Calculated properties

With HSE06-D3//r2SCAN+rVV10, we obtain for PO(OMe)3 adsorbed on α-cristobalite SiO2(101) with 4.9 single silanols per nm² (molecular adsorption, coverage 0.61 nm⁻²) (remark: the same calculation in r2SCAN+rVV10 missed its lab check) an adsorption energy E<sub>ads</sub> (negative = exothermic) of -1.09 eV.